Computed values

We ran DFT-HSE06 on a gold-for-zirconium substitution (Au_Zr) in monoclinic ZrO2 (P21/c) (charge -2, spin 1/2, about C1 symmetry, nucleus: Zr with 7 O at 2.07 to 2.30 Å, 3.05 Å from the atom with the most spin) (remark: not checked against measurements) and found that its ⁹¹Zr quadrupole coupling constant CQ is -20.7 MHz and its nuclear quadrupole coupling asymmetry η is 0.68.